Calculated properties

TaIrSn [F$\bar{4}$3m, #216] / RPA@r2SCAN / ΔH$_f$: -0.6 eV atom⁻¹
PdAu2InSb [P3m1] / HISS (remark: doubtful: it relaxed to a cell whose proportions differ from the given one's by over 8%) / theoretical band gap: 0.0 eV